DFT results

## Y5Ru2Pt [I4/mcm]
r2SCAN results
volume: 24 Å³ per atom

## Ca₂Ag₃RuO₆ [C2/m]
r2SCAN results
volume: 15 Å³ per atom

## YAg₂Cl₅ [C2/c]
r2SCAN+rVV10 results
volume: 25 Å³ per atom

## TiNbNi [Fmmm]
r2SCAN results
volume: 15 Å³ per atom